Simulation summary

At the r2SCAN level, Ti_{Sn}^{0} in trigonal TiSnS3Se (space group No. 156) ((0001) biaxial strain ε = +1.6%, 24-atom cell, relative to the pure elements) (remark: doubtful: it includes the strain energy of another functional's geometry) shows a defect formation enthalpy ΔHf of -2.54 eV. At the vdW-DF-C09 level, the (100) face of triclinic BaFe2P2O8 (space group No. 2) (d_slab = 8.1 Å) shows a net magnetization of 0.62 μ_B/atom. As measured, SnO (P4/nmm) has an ionisation energy of 4.65 eV (film, p-type, measured in air, photoelectron spectroscopy in air). According to optB88-vdW, a sheet of orthorhombic SnO (space group No. 31) (thickness of 2 layers) has an E_vac − E_VBM of 5.24 eV. According to MACE-MPA-0 (machine-learned potential), SnPtSe4 (space group P2/m) (remark: doubtful: it includes the strain energy of another functional's geometry) has an E_form of -0.35 eV atom⁻¹.